Calculations on a Si atom (bonded to 4 Si at 2.35 to 2.54 Å; 4.2 Å from the defect's centre; 6.6 Å into the Si from the other interface) at interstitial H (charge -1; 8.9 Å into the Si from the interface) in a stack of Si(001)–SiO2 interface with HSE06 hybrid DFT (remark: one small model of the interface) yield a silicon partial atomic charge (IAO scheme, ground state) of -0.13 e.
Calculations on a Si atom (bonded to 1 H at 1.79 Å and 4 C at 1.89 to 1.93 Å; bonded to the added H; 6.4 Å into the 4H-SiC from the interface at the C face (000-1) of 4H-SiC) at interstitial H (charge -1; 7.0 Å into the 4H-SiC from the interface at the C face (000-1) of 4H-SiC) in a stack of SiO2 on the polar faces of 4H-SiC (model 3) with HSE06 hybrid DFT (remark: one small model of the interface) yield a silicon partial atomic charge (IAO scheme, ground state) of 1.06 e.